LAK on r2SCAN geometries predicts that an O atom (bonded to 2 In and 2 Zn; 2.94 Å from the defect) at interstitial H (charge -1; as a hydroxyl; nearest metals Zn at 2.3 Å, Zn at 2.5 Å, Zn at 2.6 Å, In at 2.9 Å and Zn at 2.9 Å) in a-InGaZnO (In:Ga:Zn = 1:1:2) (remark: such values missed their lab check; a learned potential made the glass; it may ionize in a larger cell; metals trap two of the electrons, and in HSE06 such forms are almost never as stable as charge +1; includes a lasting rearrangement of the glass) has a nuclear quadrupole coupling constant C_Q of ¹⁷O of -2.38 MHz.
LAK on r2SCAN geometries predicts that an O atom (bonded to 1 Ga and 3 Zn; 2.89 Å from the defect) at an O vacancy holding one H (charge -1; as H on metal; the missing O was bonded to 4 Zn; nearest metals Zn at 1.7 Å, Zn at 2.1 Å, Zn at 2.2 Å, Zn at 2.7 Å and Ga at 3.1 Å) in amorphous oxide of Ga and Zn in the atomic ratio 1:5 (remark: such values missed their lab check; a learned potential made the glass; it may ionize in a larger cell; metals trap two of the electrons, and in HSE06 such forms are almost never as stable as charge +1; the sign means little, as η is near 1) has a nuclear quadrupole coupling constant C_Q of ¹⁷O of 2.38 MHz.
r²SCAN predicts that an O atom (bonded to 3 In; 3.48 Å from the defect) at interstitial H (charge -1; as a hydroxyl; nearest metals In at 2.6 Å, Ga at 2.6 Å, Ga at 3.1 Å, In at 3.3 Å and Ga at 3.4 Å) in a-InGaZnO4 at a low density of 5.53 g/cm³ (remark: such values missed their lab check; a learned potential made the glass; metals trap two of the electrons, and in HSE06 such forms are almost never as stable as charge +1) has a nuclear quadrupole coupling constant C_Q of ¹⁷O of 3.10 MHz and an asymmetry parameter of the nuclear quadrupole interaction of 0.36.
r²SCAN gives an O atom (bonded to 1 In and 2 Ga; 3.41 Å from the defect) at an O vacancy (charge +2; the missing O was bonded to 1 In, 1 Ga and 2 Zn; nearest metals Zn at 1.9 Å, Ga at 2.0 Å, In at 2.0 Å, Zn at 2.7 Å and Zn at 3.7 Å) in a-InGaZnO (In:Ga:Zn = 2:1:1) (remark: such values missed their lab check; a learned potential made the glass; includes a lasting rearrangement of the glass) a nuclear quadrupole coupling constant C_Q of ¹⁷O of 5.88 MHz and an asymmetry parameter of the nuclear quadrupole interaction of 0.11.
LAK on r2SCAN geometries gives an O atom (neighbours Ga at 1.82 Å (which has 4 O), Ga at 1.89 Å (4 O), Zn at 1.93 Å (4 O); 3.48 Å from the defect) at interstitial H (charge -1; as H on metal; nearest metals Zn at 1.7 Å, Zn at 1.7 Å, Zn at 2.8 Å, Ga at 2.8 Å and Zn at 3.1 Å) in amorphous Ga-Zn oxide (Ga:Zn = 1:2) (remark: such values missed their lab check; a learned potential made the glass; usually not the lowest form at this charge) a nuclear quadrupole coupling constant C_Q of ¹⁷O of 5.73 MHz and an asymmetry parameter of the nuclear quadrupole interaction of 0.28.
r²SCAN predicts that an O atom (bonded to 1 In and 2 Ga; to 2 In and 1 Ga without the defect; 3.58 Å from the defect) at an O vacancy holding one H (charge -1; as H on metal; the missing O was bonded to 1 In and 2 Ga; nearest metals In at 1.5 Å, Ga at 1.7 Å, Ga at 2.7 Å, Ga at 3.5 Å and In at 3.7 Å) in amorphous oxide of In and Ga in the atomic ratio 1:1 (remark: such values missed their lab check; a learned potential made the glass; metals trap two of the electrons, and in HSE06 such forms are almost never as stable as charge +1) has a nuclear quadrupole coupling constant C_Q of ¹⁷O of 4.01 MHz and an asymmetry parameter of the nuclear quadrupole interaction of 0.31.
HSE06 on r2SCAN geometries predicts that an O atom (bonded to 3 Ga; 2.70 Å from the defect) at interstitial H (charge -1; as a hydroxyl; nearest metals Ga at 2.4 Å, Ga at 2.7 Å, Ga at 3.6 Å, Ga at 3.7 Å and Ga at 3.7 Å) in Ga2O3 in the amorphous state (remark: such values missed their lab check; a learned potential made the glass; metals trap two of the electrons, and in HSE06 such forms are almost never as stable as charge +1) has a nuclear quadrupole coupling constant C_Q of ¹⁷O of 3.58 MHz.
r²SCAN gives an O atom (bonded to 2 Ga and 1 Zn at 1.85 to 2.03 Å) in amorphous oxide of Ga and Zn in the atomic ratio 1:1 (undefected host, quenched structure no. 1) (remark: such values missed their lab check; a learned potential made the glass) a nuclear quadrupole coupling constant C_Q of ¹⁷O of 6.65 MHz and an asymmetry parameter of the nuclear quadrupole interaction of 0.37.